Compound & Space group & lab value & Functional & Result \\
\hline
La1 Pt5 Sn3 & Cmcm & - & r²SCAN & ρ 12.88 g/cm³; energy above the convex hull of competing phases 142 meV/atom; E$_{coh}$ per atom 5.35 eV/atom; density of states at the Fermi energy 0.36 per eV per atom \\
Magnéli phase V$_6$O$_{11}$ & - & - & r²SCAN & ρ 4.72 g/cm³; energy above the convex hull of competing phases 0 meV/atom; E$_{coh}$ per atom 6.15 eV/atom; density of states at the Fermi energy 0.27 per eV per atom \\
As1 In3 Se6 & P$\bar{1}$ & - & r2SCAN+rVV10 & ρ 5.40 g/cm³; energy above the convex hull of competing phases 34 meV/atom; E$_{coh}$ per atom 3.21 eV/atom \\
Ga2 O5 Sr2 & Pbam & - & r2SCAN+rVV10 & ρ 5.78 g/cm³; energy above the convex hull of competing phases 47 meV/atom; E$_{coh}$ per atom 5.29 eV/atom \\
C2 Cr3 & Cmcm & C2 Cr3 (Pnma): cohesive energy 5.59 eV per atom (from measured formation heat and elemental cohesive energies); C2 Cr3 (orthorhombic, Pnma): density 6.68 g/cm³ (theoretical density) & r2SCAN+rVV10 & ρ 6.59 g/cm³; energy above the convex hull of competing phases 31 meV/atom; E$_{coh}$ per atom 5.34 eV/atom; density of states at the Fermi energy 0.41 per eV per atom \\
Ge1 Li2 Pd1 & F$\bar{4}$3m & - & r2SCAN+rVV10 & ρ 5.93 g/cm³; energy above the convex hull of competing phases -14 meV/atom; E$_{coh}$ per atom 3.47 eV/atom; density of states at the Fermi energy 0.33 per eV per atom \\
SrO2 & I4/mmm & density 4.78 g/cm³ & r²SCAN & ρ 4.76 g/cm³; energy above the convex hull of competing phases 9 meV/atom; E$_{coh}$ per atom 4.58 eV/atom \\
Ag7CuCr8Hf8S32 & Fmm2 & - & HSE06 & ρ 5.37 g/cm³; energy above the convex hull of competing phases 9 meV/atom \\
Ag2 Cd1 Ge1 S2 Se2 & C2 & - & r2SCAN+rVV10 & ρ 5.35 g/cm³; energy above the convex hull of competing phases 18 meV/atom; E$_{coh}$ per atom 3.27 eV/atom \\
fcc Ru & - & Ru (P63/mmc): cohesive energy 642.7 kJ/mol (enthalpy of atomisation at 298 K); Ru (hcp, P63/mmc): density 12.41 g/cm³ (298 K, uncertain) & r²SCAN & ρ 12.38 g/cm³; energy above the convex hull of competing phases 124 meV/atom; E$_{coh}$ per atom 6.17 eV/atom; density of states at the Fermi energy 1.05 per eV per atom \\
La1 P16 Pt16 Y15 & Fmm2 & - & r²SCAN & ρ 9.18 g/cm³; energy above the convex hull of competing phases 5 meV/atom; E$_{coh}$ per atom 5.91 eV/atom; density of states at the Fermi energy 0.39 per eV per atom \\
C$_6$H$_7$NBrCl & Pca2$_1$ & - & r2SCAN+rVV10 & ρ 1.94 g/cm³; energy above the convex hull of competing phases 172 meV/atom; E$_{coh}$ per atom 4.56 eV/atom \\
As8 Hg7 Ni1 P8 & P1 & - & r2SCAN+rVV10 & ρ 6.43 g/cm³; energy above the convex hull of competing phases 160 meV/atom; E$_{coh}$ per atom 2.52 eV/atom \\
wolframite-type MgMoO$_4$ & P2/c & - & r2SCAN+U & ρ 4.69 g/cm³; energy above the convex hull of competing phases -45 meV/atom \\
Sn1 Ti6 Tl1 & Pm$\bar{3}$ & - & r²SCAN & ρ 6.88 g/cm³; energy above the convex hull of competing phases 9 meV/atom; E$_{coh}$ per atom 4.38 eV/atom; density of states at the Fermi energy 0.74 per eV per atom \\
Dy1 Ge2 Rh2 & I4/mmm & - & r²SCAN & ρ 9.85 g/cm³; energy above the convex hull of competing phases -30 meV/atom; density of states at the Fermi energy 0.48 per eV per atom \\
As2 Sb1 Sc5 & Pnma & - & r2SCAN+rVV10 & ρ 4.91 g/cm³; energy above the convex hull of competing phases 100 meV/atom; E$_{coh}$ per atom 4.84 eV/atom; density of states at the Fermi energy 0.56 per eV per atom \\
InSbTe3 & Pnma & - & r2SCAN+rVV10 & ρ 5.90 g/cm³; energy above the convex hull of competing phases 36 meV/atom; E$_{coh}$ per atom 2.83 eV/atom \\
As2 O12 S1 Sc1 Ta1 & Cc & - & r²SCAN & ρ 3.76 g/cm³; energy above the convex hull of competing phases 33 meV/atom; E$_{coh}$ per atom 5.31 eV/atom \\
Fe64 Si63 Sn1 & Pm$\bar{3}$m & - & PBEsol & ρ 6.90 g/cm³; energy above the convex hull of competing phases 24 meV/atom; density of states at the Fermi energy 0.25 per eV per atom \\
Ag2BeSiTe4 & I-4 & - & r2SCAN+rVV10 & ρ 5.72 g/cm³; energy above the convex hull of competing phases 4 meV/atom; E$_{coh}$ per atom 3.29 eV/atom \\
Cu2 S3 Se1 Si1 Zn1 & Cm & - & r²SCAN & ρ 4.40 g/cm³; energy above the convex hull of competing phases 10 meV/atom; E$_{coh}$ per atom 3.78 eV/atom \\
Fe3Pd5 & Cmmm & - & r²SCAN & ρ 10.32 g/cm³; energy above the convex hull of competing phases 19 meV/atom; E$_{coh}$ per atom 4.45 eV/atom; density of states at the Fermi energy 0.61 per eV per atom \\
Na6MgTi3Si2O8(PO4)4 & P1 & - & r2SCAN+rVV10 & ρ 3.04 g/cm³; energy above the convex hull of competing phases 34 meV/atom; E$_{coh}$ per atom 5.68 eV/atom \\